Calculated properties

substitutional Si_(1−x)Se_x (Fd-3m, x = 3.12%, [Se] = 1.5×10²¹ cm⁻³), neutral dopants on a regular lattice, r2SCAN cell of the dopant-free crystal, SOC off | TASK on r2SCAN geometries (remark: not checked against measurements; its carriers are neither clearly free nor bound) | ΔE_VBM (doped minus undoped, host cores aligned): -0.205 eV | spectral weight retained by the valence band edge: 94 % | fraction of the valence band edge state on selenium: 3.9 %
γ-InSe (R3m) with P on 2% of the Se sites (3.4×10²⁰ cm⁻³), bulk layered crystal, periodic array of neutral dopants, site beside 3 In (in its layer's lower half, along z), at the undoped r2SCAN+rVV10 lattice, site symmetry 3m, no spin-orbit coupling | TASK on r2SCAN+rVV10 geometries (remark: not checked against measurements; another form is close in energy, and other methods may prefer it) | ΔE_VBM (doped minus undoped, host cores aligned): 0.101 eV | spectral weight retained by the valence band edge: 91 % | fraction of the valence band edge state on phosphorus: 7.3 % | change in CBM energy due to doping, with the host atom cores as reference: 0.038 eV | Bloch character retained by the conduction band edge: 99 % | projection of the CBM state onto P: 0.7 %